Calculated properties

When gas-phase abstraction from MoBr4 by SiH3 to form MoBr3 and SiH3Br is calculated with CCSD(T)//ωB97X-D3(BJ) (remark: the same calculation in ωB97M-V missed its lab check on transition metals' reaction enthalpies), the 298 K reaction enthalpy is -110.5 kJ/mol.
We ran transition-state theory on optB88-vdW//r²SCAN+rVV10 (no better than guessing on published processes) on the initial uptake of TaCl5 after the inhibitor (dimethylamino)trimethylsilane (100 Pa; a full layer wherever it stays) on clean molybdenum (110) versus OH-terminated amorphous SiO2 (4.1 OH/nm²) (10 Pa precursor partial pressure) (remark: r2SCAN+rVV10 missed its lab check on sticking probabilities; first steps on ideal surfaces, not a film's selectivity; one patch of a glass that a learned potential made; the slab has a lower form; this approach missed its lab check on selectivity; uptake on Mo(110) may be too high) and found that its log10 of the uptake selectivity for Mo(110) over SiO2 (ratio of rates) at 250 °C is 11.5.
We ran transition-state theory with Eckart tunneling on PW6B95-D3(BJ)//ωB97X-D3(BJ) on gas-phase abstraction from In(CH3)3 by OH to form In(CH2)(CH3)2 and H2O (remark: in ωB97M-V at 300 °C it's limited by collisions, so only an upper bound; overstated, as the saddle lies below the reactants) and found that its log₁₀ of the second-order rate constant (cm³ molecule⁻¹ s⁻¹) in the infinite-pressure limit at 100 °C is -9.3, its log₁₀ of the second-order rate constant (cm³ molecule⁻¹ s⁻¹) in the infinite-pressure limit at 200 °C is -9.2, its log₁₀ of the second-order rate constant (cm³ molecule⁻¹ s⁻¹) in the infinite-pressure limit at 300 °C is -9.3 and its log₁₀ of the second-order rate constant (cm³ molecule⁻¹ s⁻¹) in the infinite-pressure limit at 400 °C is -9.5.
We ran harmonic transition-state theory on optB88-vdW//rev-vdW-DF2 on ScI3* + AlI2* → AlI3* + ScI2* on Al3Sc(111) (Al/Sc termination) (remark: the same calculation in rev-vdW-DF2 missed its lab check on barriers; the barrier may be too low, as DFT didn't follow the whole path) and found that its log10(k_rev/s⁻¹) at 300 °C, per site at unit coverages is 13.1.
When the reaction Sn (second layer) + Si (top layer) → Sn (top layer) + Si (second layer) (direct exchange between the top two layers; the two bonded atoms swap places directly, with no adatom or vacancy to help) on Si(001)-(2×1)-H surface with the in-plane lattice strained +3.0% from its unstrained value (cell cross-section 2.51 nm² parallel to the surface) is calculated with transition-state theory on r²SCAN+rVV10 (remark: not checked against measurements), the lg(k/s⁻¹) at 400 °C is -9.7, the lg(k/s⁻¹) at 600 °C is -4.2, the lg(k/s⁻¹) at 800 °C is -0.8 and the lg(k/s⁻¹) at 1000 °C is 1.6.
When gaseous GeMeCl3 is calculated with PBE0-D3(BJ), the magnitude of the dipole moment is 2.72 D, the energy of the highest-lying occupied molecular orbital is -9.16 eV, the theoretical HOMO–LUMO gap is 7.76 eV, the vibrational zero-point energy is 108.0 kJ/mol, the S⦵(298 K) is 368 J/(mol K) and the harmonic wavenumber of the strongest infrared band is 434 cm^-1.
When a Si dangling bond backed by two Si and one Ge near the SiO2/Si0.75Ge0.25(110) interface, with the Si0.75Ge0.25 strained to Si (0.8 Å into the Si0.75Ge0.25 from interface 2, total charge 0, reaction: Si• + H2 → Si-H + H) is calculated with HISS (remark: one path at one site in one model; the released atom ends up bonded, not free; the same calculation in HSE06 missed its lab check), the energy barrier from the initial state to the transition state is 1.17 eV, the ETS − EFS is 0.46 eV and the reaction energy (negative = exothermic) is 0.71 eV.
When the gas-phase dissociative electron attachment e⁻ + Ti(C5Me5) → Ti⁻ + C5Me5 is calculated with B2GP-PLYP-D3(BJ)//ωB97X-D3(BJ) (remark: not checked against measurements; a ground state's spin is unsure), the thermodynamic threshold energy at 0 K is 3.43 eV.
We ran ωB97X-D3(BJ) on gaseous WO2(NEtMe)2⁺ (doublet, cation of: bis(ethylmethylamido)dioxotungsten) and found that its Hirshfeld charge on W is 0.84 e, its partial charge per O atom (Hirshfeld) is -0.31 e, its least positive Hirshfeld charge on one ethylmethylamido ligand is 0.24 e, its most positive Hirshfeld charge on one ethylmethylamido ligand is 0.54 e, its Hirshfeld spin population on the W atom is -0.07 and its Hirshfeld spin population on each O atom is 0.02.
We ran r²SCAN-D4//ωB97X-D3(BJ) on the splitting of a free SiH2BrI molecule into neutral SiHBrI and H fragments (remark: not checked against measurements) and found that its bond dissociation energy (BDE) at 0 K is 3.52 eV.
When the V solute–vacancy exchange jump into a neighboring Al site of cubic aluminium (space group Fm-3m) (migration path of 2.83 Å, initial-to-final site vector (0, 0.5, 0.5) in crystal coordinates) is calculated with PBEsol + a wind-force scattering model (remark: the same calculation in r2SCAN missed its lab check; not relaxed in its magnetic state), the electromigration wind-force coefficient K, Z*_wind × ρ, with j parallel to the jump vector (negative = force in the direction of electron flow) is -1093 uOhm cm.
We ran ωB97M-V/SMD//B3LYP-D4 with no outer waters on aqueous-phase [Cu(C2H3N3)(H2O)5]2+ (octahedral, doublet, ligand bound by 1 ring N, protonated at ring N; ligand, in any protonation state: 1,2,3-triazole) and found that its IAO charge on Cu is 1.45 e, its intrinsic atomic orbital charge on the 1,2,3-triazole ligand is 0.19 e, its average H2O ligand charge (IAO) is 0.07 e, its most positive IAO partial charge among the hydrogen atoms is 0.442 e and its atomic spin population of copper is 0.79.
When the exchange reaction AlF3(g) + AlH(CH3)2(g) → AlHF2(g) + Al(CH3)2F(g) is calculated with r²SCAN-D4//ωB97X-D3(BJ) (remark: not checked against measurements), the 298 K reaction enthalpy is -30.3 kJ/mol.
We ran HSE06 on a pair made of a Cl-on-O substitution and an Al vacancy in α-aluminum(III) oxide (charge +1, spin 1/2, about C1 symmetry, nucleus: Al with 5 O at 1.77 to 2.05 Å and 1 Cl at 2.57 Å, 4.8 Å from the atom with the most spin) (remark: the ground state is unsure) and found that its ²⁷Al nuclear quadrupole coupling constant (NQCC) is 6.33 MHz, its EFG asymmetry parameter η is 0.53, its atomic spin population (Voronoi partitioning) is 0.008 electrons, its atomic s spin population ρs (PAW sphere) is -0.001 electrons and its integrated d spin density inside the atomic PAW sphere is 0.001 electrons.
We ran r2SCAN on an extra O atom in amorphous Ru70Ta30 (in one cell, at the highest saddle of the easiest endless path, with nearby atoms Ru 1.99, Ru 2.03, Ru 2.04, Ta 2.16, Ta 2.65 Å away) (remark: a learned potential made the glass) and found that its imaginary vibrational frequency of O in the fixed host (lowest of three modes) is 113 cm⁻¹, its second-highest of the three vibrational frequencies of O in the frozen host is 491 cm^-1 and its highest of the three normal-mode frequencies of oxygen in a rigid host is 591 cm^-1.
We ran r²SCAN-D4//ωB97X-D3(BJ) on dissociative ionization of gaseous CHCl into CH + Cl⁺ + 2 e⁻ by electron impact (remark: a ground state's spin is unsure) and found that its thermodynamic threshold energy at 0 K is 17.35 eV.